DFT results

compound; symmetry; functional; result
Pd8GeAs2; C2/m; r²SCAN; "electrons per atom (filled shells, As 4s) 1.6; band centre from the Fermi level (filled shells, As 4s) -12.18 eV; electrons per atom (filled shells, As 4p) 3.4; band centre from the Fermi level (filled shells, As 4p) -5.04 eV"
Sc2TiS4; C2/m, no. 12; r²SCAN; "electrons per atom (filled shells, Sc 3d) 1.7; electrons per atom (filled shells, Ti 3d) 2.7; band centre from the valence band top (filled shells, Ti 3d) -2.28 eV; electrons per atom (filled shells, S 3p) 4.8; band centre from the valence band top (filled shells, S 3p) -4.07 eV"
Ni2BiTe; Pbcm, no. 57; r²SCAN; "electrons per atom (filled shells, Te 5s) 1.8; band centre from the Fermi level (filled shells, Te 5s) -12.43 eV; electrons per atom (filled shells, Te 5p) 4.3; band centre from the Fermi level (filled shells, Te 5p) -4.58 eV"
KTlGeF6; P312, no. 149; r²SCAN; "electrons per atom (filled shells, K 3p) 6.0; band centre from the valence band top (filled shells, K 3p) -10.11 eV; electrons per atom (filled shells, Tl 6s) 1.9; band centre from the valence band top (filled shells, Tl 6s) -1.26 eV; electrons per atom (filled shells, Tl 6p) 0.3; band centre from the valence band top (filled shells, Tl 6p) -2.70 eV"